Calculated properties

According to WC, a two-dimensional crystal of GeSe (+0.8% uniaxial strain along the shortest lattice vector) has a hole eff. mass (directional harmonic avg.) of 0.114 m0. According to PBEsol, ScAsO$_{4}$ (I$\bar{4}$) (remark: doubtful) has a hole eff. mass (directional harmonic avg.) of 3.419 m0.